Calculated properties

Q: What does r2SCAN give for an O atom (bonded to 3 Ga; 3.34 Å from the defect) at an O vacancy holding two H (charge +2; as one H on metal and a hydroxyl; the missing O was bonded to 2 In and 1 Ga; nearest metals In at 2.0 Å, In at 2.1 Å, Ga at 2.8 Å, Ga at 3.0 Å and Ga at 3.4 Å) in amorphous InGaZnO_x (In/Ga/Zn molar ratio 3/2/1) (remark: not checked against measurements; a learned potential made the glass; without the cell's charged background, about 0.2 eV higher per unit of positive charge; with the core hole its sign may differ)?
A: The initial-state O 1s binding energy relative to the average for oxygen in the defect-free film is 0.06 eV and the initial-state O 1s core-level shift (CLS) from the same atom's binding energy in the pristine structure is -0.27 eV.

Q: What does r2SCAN give for an O atom (bonded to 3 In and 1 Ga; to 3 In, 1 Ga and 1 Zn without the defect; 3.53 Å from the defect) at an O vacancy holding two H (charge +2; as one H on metal and a hydroxyl; the missing O was bonded to 1 In, 2 Ga and 1 Zn; nearest metals Ga at 1.7 Å, Zn at 2.0 Å, In at 2.2 Å, Ga at 2.9 Å and In at 3.8 Å) in amorphous InGaZnO_x (In/Ga/Zn molar ratio 2/1/1) (remark: not checked against measurements; a learned potential made the glass; without the cell's charged background, about 0.2 eV higher per unit of positive charge; with the core hole its sign may differ)?
A: The initial-state O 1s binding energy relative to the average for oxygen in the defect-free film is 0.57 eV and the initial-state O 1s core-level shift (CLS) from the same atom's binding energy in the pristine structure is -0.05 eV.

Task: estimate the r2SCAN result for an O atom (bonded to 2 In, 1 Ga and 1 Zn; to 1 In, 1 Ga and 1 Zn without the defect; 2.93 Å from the defect) at interstitial H (charge -1; as a hydroxyl; nearest metals Zn at 2.4 Å, In at 2.4 Å, Zn at 2.4 Å, In at 2.5 Å and Zn at 2.9 Å) in amorphous InGaZnO_x (In/Ga/Zn molar ratio 5/1/6) (remark: not checked against measurements; a learned potential made the glass; the structure isn't a minimum in HSE06; it may ionize in a larger cell; metals trap two of the electrons, and in HSE06 such forms are almost never as stable as charge +1; without the cell's charged background, about 0.2 eV higher per unit of positive charge; with the core hole its sign may differ).
Answer: initial-state O 1s binding energy relative to the average for oxygen in the defect-free film 0.29 eV and initial-state O 1s core-level shift (CLS) from the same atom's binding energy in the pristine structure 0.01 eV

Q: What does r2SCAN give for an O atom (bonded to 1 In and 3 Ga; to 3 Ga without the defect; 2.57 Å from the defect) at interstitial H (charge -1; as H on metal; nearest metals Ga at 1.7 Å, Ga at 1.8 Å, Ga at 2.7 Å, Ga at 3.2 Å and Ga at 3.2 Å) in amorphous InGaO_x (In/Ga = 1/5) (remark: not checked against measurements; a learned potential made the glass; usually not the lowest form at this charge; without the cell's charged background, about 0.2 eV higher per unit of positive charge; with the core hole its sign may differ)?
A: The initial-state O 1s binding energy relative to the average for oxygen in the defect-free film is 0.68 eV and the initial-state O 1s core-level shift (CLS) from the same atom's binding energy in the pristine structure is 0.10 eV.